## Ga-doped Al(111) (one substitutional dopant, site 2.4 Å below the surface)
BEEF-vdW on rescaled rev-vdW-DF2 geometries results
remark: the same calculation in rev-vdW-DF2 missed its lab check on pure metals
substitutional incorporation energy (Ga source: gaseous GaH3 minus 3/2 H2, Al sink: crystalline Al): -1.22 eV
energy of segregation from the corresponding site 4.7 Å deep to this site (negative if favorable): -0.03 eV

## bare monoclinic HfO2(001), surface Hf atom (bonded to 5 O; 0.9 Å below the surface's top heavy atom; one of 4 alike)
PBEsol ΔSCF on r2SCAN+rVV10 geometries results
remark: its lab check passed, but had no case like this; the surface is metastable, as it has a lower form; its calibration, in a metal, may not carry over; less sure for a transition metal in a compound
EB(Hf 4f7/2) (E_vac = 0, calibrated to one experimental line): 21.82 eV